DFT results

FeI2 [C2/m] by r2SCAN+U+rVV10 => average volume per atom 32.3 A^3/atom
HgCrO₄ [Cmcm, #63] by DFT (r2SCAN) => average volume per atom 15.0 A^3/atom
YFeScCrN4 [Cm] by DFT (r2SCAN) => largest site-resolved magnetic moment 3.29 μ_B, magnetisation μ0M 0.00 T, energy change from FM to the most stable non-FM ordering -139.6 meV per magnetic atom
Mg₁₂Cd₂Zn₄Ni₃O₂₁ [P-3m1, #164] by r2SCAN+U => shear modulus μ 104 GPa, elastic modulus 260 GPa